DFT results

Within an optimally tuned hybrid (PBE-based), NaAgF4 in I4/mcm is found to have a tuned share of exact exchange at short range of 35.3 % and a spread of the Wannier function that it's tuned on of 0.55 Å².
Y(NO3)3 in P21/c was studied in an optimally tuned hybrid (PBE-based), where its tuned share of exact exchange at short range equals 36.3 % and its spread of the Wannier function that it's tuned on equals 1.67 Å².